DFT results

| crystal | symmetry | theory | result |
|---|---|---|---|
| AuTi5 | #123 | PET-OMat-S (machine-learned potential) | mean atomic volume 17.2 A^3/atom |
| ordered GaSb0.5P0.5 | #26 | DFT-HSE06 | isotropic aggregate VS 2.952 km/s; Debye characteristic temperature from elastic data 336.1 K |
| Al5Mo4Ir | #123 | PET-OMat-S (machine-learned potential) | mean atomic volume 15.1 A^3/atom |
| TiTa2Sr3O9 | #164 | DFT-r2SCAN | elastic modulus C33 297.9 GPa; elastic modulus C44 118.5 GPa; Poisson's ratio νH in the Hill approximation 0.274; longitudinal wave speed cL in a polycrystal 6.742 km/s; isotropic aggregate VS 3.764 km/s; Debye characteristic temperature from elastic data 533.9 K |